First-principles data

Crystal  Space group  Case  Theory  Energy difference ΔE with respect to the unstrained lattice [meV/atom]  Average in-plane stress (tensile positive) [GPa]
zinc-blende MgSe  F-43m  +3% biaxial strain in the (001) plane  r²SCAN  6.286  1.228